Simulation summary

In$_2$O$_3$ (space group Ia-3) with 4.17% of the O atoms replaced by I (1.9×10²¹ cm⁻³), without spin-orbit coupling, periodic arrangement of neutral dopant atoms, undoped bulk r2SCAN cell dimensions / HSE06 on r2SCAN geometries (remark: not checked against measurements) / calculated mean energy of the lowest I p level in the gap (above the valence band edge) 0.31 eV / calculated bottom of the lowest I p level in the gap (above the valence band edge) 0.26 eV / calculated top of the lowest I p level in the gap (above the valence band edge) 0.35 eV / filling of the lowest I p level in the gap 100 % / share on I of the lowest I p level in the gap 28 %